Task: estimate the PBEsol on HSE06 geometries result for a pair made of substitutional lithium on the gallium site and substitutional scandium on the gallium site in wurtzite GaN (charge 0, spin 1, about Cs symmetry, nucleus: N with 2 Ga at 1.89 Å, 1 Li at 1.94 Å and 1 Sc at 2.02 Å, 3.29 Å from the atom with the most spin).
Answer: ¹⁴N isotropic hyperfine coupling constant 2.81 MHz, nitrogen-14 anisotropic hyperfine parameter (A∥ − a)/2 2.78 MHz, ¹⁴N quadrupole coupling constant e²qQ/h 1.53 MHz and N↑ − N↓ in the atom's Voronoi cell 0.141 electrons